How well do first-principles methods describe KHg(CN)2Cl·H2O (Pnma)?

Density. Calculations give 3.37 g/cm³ with r2SCAN+rVV10. Measurements give 3.15 g/cm³.